Simulation summary

MS2 gives a (010) film of KCNS (about 13 Å thick, with Se for the outermost S) a valence band maximum below the vacuum level of 6.1 eV.
PBEsol gives a (11-20)-oriented rhombohedral HgSbAs surface [No. 160] (thickness t = 7.8 Å) a valence band maximum below the vacuum level of 4.8 eV.
HSE06 gives a sheet of Ag2WSe4 [I-42m] (2 layers) a valence band maximum below the vacuum level of 5.6 eV.
PBEsol gives the (11-20) facet of rhombohedral MgPbF6 (magnesium lead fluoride) [No. 148] (thickness t = 13.3 Å) a valence band maximum below the vacuum level of 9.4 eV.
HSE06 predicts that a (110)-oriented tetragonal ordered PbS0.25Se0.5Te0.25 surface [No. 123] (thickness t = 6.2 Å) has a valence band maximum below the vacuum level of 4.5 eV.
PBEsol predicts that a (100)-oriented tetragonal RaPo3 surface [No. 127] (thickness t = 8.2 Å) has a valence band maximum below the vacuum level of 4.8 eV.
HSE06 predicts that the (100) facet of tetragonal GeTe (germanium monotelluride) [No. 83] (thickness t = 11.1 Å) has a valence band maximum below the vacuum level of 4.7 eV.
HISS gives the (11-20) facet of hexagonal FrYO2 (francium yttrium oxide) [No. 194] (thickness t = 8.9 Å) a valence band maximum below the vacuum level of 3.7 eV.